With r2SCAN+U, we obtain for Ca2Co11O22 (P1) a formation enthalpy of -1.3 eV/atom.
With G₀W₀@r2SCAN, we obtain for tetragonal KBa2SrTi2Ta2O12 (P-4m2) a G0W0/r2SCAN relative band narrowing at EF of 9 %, an occupied bandwidth from G₀W₀ on top of r²SCAN of 0.33 eV and a G0W0 quasiparticle weight at the Fermi level (r2SCAN starting point) of 0.55.
Calculations on the (01-13) trigonal Sc3P2S surface (P-3m1) with r²SCAN yield a surface formation energy of 0.9 J/m^2.
With r²SCAN, we obtain for Na2TiF6 (R3) a max. k_t² of 1.4 %, a highest longitudinal piezoelectric charge constant of 6.2 pC/N, a largest e33 over all crystal orientations of 0.14 C/m², a maximum effective transverse piezoelectric coefficient e31,f of 0.20 C/m², a piezoelectric voltage coefficient g33 along the direction of its maximum of 142.4 mV m/N and a (e31,f²/ε)_max of 0.9 GPa.
Calculations on trigonal NaGa3N3H (P3m1) with Boltzmann equation in r2SCAN yield a r2SCAN BTE coherent share of κ_lat at room temperature of 0.69 %, a κL,max/κL,min (r2SCAN, 300 K) of 17.0, a κ_lat along the lowest-conductivity axis (T = 300 K, r²SCAN) of 2.51 W/mK, a mode-averaged phonon linewidth normalized by frequency at room temperature with the r2SCAN meta-GGA of 0.7 % and a directionally averaged lattice thermal conductivity κL at room temperature from the r2SCAN phonon BTE of 29.18 W/mK.
Calculations on tetragonal CuAu3Ga3AlTe8 (P-4) (temperature: 600, bands: hse06, carriers: holes, doping: 19) with strained cells' levels (r2SCAN, without spin-orbit coupling) yield a DP constant for holes of 2.2 eV.
Calculations on orthorhombic LaGaN2 (Pna21) with r²SCAN yield a crystal density of 6.25 g/cm^3, an E_compound − E_competing phases of 119 meV per atom and a cohesive energy per atom of 5.08 eV/atom.
With r²SCAN, we obtain for CaPt5 (P6/mmm) a cell volume per atom of 18 Å³ per atom.
Calculations on orthorhombic ZnAl2As2Te (Pmn21) with r²SCAN yield a crystal density of 4.46 g/cm^3, an E_compound − E_competing phases of 29 meV per atom and a cohesive energy per atom of 3.36 eV/atom.
Calculations on the (10-13) trigonal MoAs2Te2 surface (P3m1) with r²SCAN (remark: may be polar) yield a surface formation energy of 0.6 J/m^2.
Calculations on orthorhombic FeSbO4 (Cmmm) with r2SCAN+U yield a magnetic moment per atom of 0.0 μB per atom.
With Boltzmann equation in r2SCAN+rVV10, we obtain for Cs2BeGeTe4 (Fddd) (temperature: 300) an isotropically averaged lattice contribution to the thermal conductivity at room temperature (vdW-corrected r2SCAN) of 0.41 W/mK, a worst-direction phonon thermal conductivity kph at room temperature (Boltzmann transport, r2SCAN) of 0.22 W/mK, a κph anisotropy ratio (max/min, 300 K, r2SCAN-BTE) of 3.38, a mean relative spectral width of the phonon modes at room temperature from Boltzmann transport theory at the r²SCAN level of 4.95 % and a r2SCAN BTE coherent share of κ_lat at room temperature of 25.25 %.
Calculations on delafossite CuScO2 (R-3m) with HSE06 yield a frequency of the highest optical mode at Γ calculated with the HSE06 hybrid functional, neglecting LO–TO splitting of 701 cm^-1, an IR intensity of the strongest mode (HSE06) of 2005 km/mol per formula unit, a summed intensity of all IR-active modes per unit volume with the HSE06 hybrid functional of 56.01 km/mol per Å³, a HSE06 IR intensity ratio I_max/ΣI of 70 % and a frequency ω of the mode with the highest IR intensity at the HSE06 level of 352 cm^-1.
Calculations on the (0001) trigonal PbS2 surface (P-3m1) with r2SCAN+rVV10 yield a surface formation energy of 0.1 J/m^2.
With r2SCAN+rVV10, we obtain for orthorhombic Zn2InNS2 (Imm2) (temperature: 300) a lattice contribution to the thermal conductivity at room temperature, maximized over direction (Boltzmann equation, r2SCAN functional) of 24.36 W/mK, an isotopically pure average lattice thermal conductivity at room temperature (r2SCAN, BTE) of 20.30 W/mK, a four-phonon scattering rate of heat-carrying phonons normalized to their total rate at room temperature (Boltzmann equation, r2SCAN functional) of 11.0 %, a phonon mean free path at 50% cumulative lattice thermal conductivity at room temperature (BTE, r2SCAN) of 207.5 nm, a κ_lat along the a axis at room temperature from the phonon Boltzmann equation in r2SCAN of 24.36 W/mK and a r2SCAN lattice thermal conductivity κL in the b direction at room temperature from the phonon Boltzmann equation of 16.20 W/mK.
With r²SCAN, we obtain for tetragonal Pd3PtHg4 (I4/mmm) a phonon-limited resistivity at room temperature along the most conductive direction (r2SCAN) of 3.23 μΩ cm, a ratio of the largest to the smallest principal resistivity calculated with r2SCAN of 2.14, a ρph(77 K) from Ziman's resistivity formula of 1.08 μΩ cm, a temperature coefficient of the phonon-limited resistivity at room temperature in r2SCAN of 0.342 % per K, a Drude momentum relaxation time at room temperature calculated with r²SCAN of 26.5 fs and an unscreened plasma frequency ωp from the r²SCAN functional of 6.07 eV.
With r²SCAN, we obtain for monoclinic Sc2Ti5O13 (C2/c) a crystal density of 4.17 g/cm^3, an E_compound − E_competing phases of 20 meV per atom and a cohesive energy per atom of 6.86 eV/atom.
With Boltzmann equation in PET-MAD, on a structure that the potential relaxed and DFT didn't, we obtain for trigonal Rh2WO6 (P-31m) (temperature: 300) a coherence (tunnelling) conductivity normalised to total κL at room temperature (BTE, MLIP force constants) of 2.00 %, a fraction of the scattering of heat-carrying phonons arising from four-phonon (4ph) processes at room temperature in a Boltzmann transport calculation with a machine learning interatomic potential (MLIP) of 2.0 %, a mean free path above which phonons carry half of the heat at room temperature (Boltzmann transport, machine-learned potential) of 75.3 nm, a lattice contribution to the a-axis thermal conductivity at room temperature (MLFF + BTE) of 26.58 W/mK, a lattice thermal conductivity κb at room temperature from BTE calculations with an ML potential of 26.58 W/mK and a lattice contribution to the c-axis thermal conductivity at room temperature from Boltzmann transport theory with a machine learning potential (MLP) of 23.09 W/mK.
With DD-r2SCANH with spin-orbit coupling, we obtain for triclinic Mg3W3Si4O10S6F2 (P1) a theoretical band gap of 2.6 eV.
Calculations on rhombohedral SiP (R-3c) (carriers: electrons) with HSE06 (remark: or more) yield an effective mass m* of electrons along the axis of largest mass from the HSE06 hybrid functional of 50 mₑ.
With r2SCAN+U, we obtain for monoclinic Nb6V3O11 (Cm) a bulk elastic modulus of 194 GPa.
Calculations on orthorhombic TlPdTe (Pnma) with r²SCAN yield a bulk elastic modulus of 59 GPa.
With r²SCAN, we obtain for Si2B2O7 (Pmn21) a crystal density of 2.55 g/cm^3, an E_compound − E_competing phases of 89 meV per atom and a cohesive energy per atom of 6.50 eV/atom.
With vdW-DF3-opt2, we obtain for 3R-MoS2 a crystal density of 5.01 g/cm^3 and an E_compound − E_competing phases of -293 meV per atom. Experimentally, it has a density of 5.0098 g/cm³ (3R, single crystal).
Calculations on orthorhombic TlAg3In2S6 (C222) with r2SCAN+rVV10 yield a crystal density of 5.35 g/cm^3 and a cohesive energy per atom of 3.40 eV/atom.
Calculations on the (103) tetragonal Mo3Si4 surface (I4/mmm) with r²SCAN yield a surface formation energy of 2.5 J/m^2.
Calculations on tetragonal PbSe (I41/amd) with HSE06 with spin-orbit coupling where it matters, at 300 K yield an electron density-of-states effective mass (HSE06) of 0.45 mₑ.
Calculations on monoclinic InAlSe3S2 (Cc) with r²SCAN yield a magnetic moment per atom of 0.0 μB per atom.
With r2SCAN+U, we obtain for tetragonal AlWOF5 (I4/m) a crystal density of 5.04 g/cm^3.
Calculations on GaAl2C (P3m1) with PBEsol yield a crystal density of 4.06 g/cm^3, an E_compound − E_competing phases of 28 meV per atom and a DOS at EF of 0.15 per eV per atom.
Calculations on the (310) tetragonal MgIn surface (I41/a) with r²SCAN yield a surface formation energy of 0.6 J/m^2.
With HSE06, we obtain for trigonal Li2Ba3Zr(PO4)4 (P3) a theoretical band gap of 5.2 eV.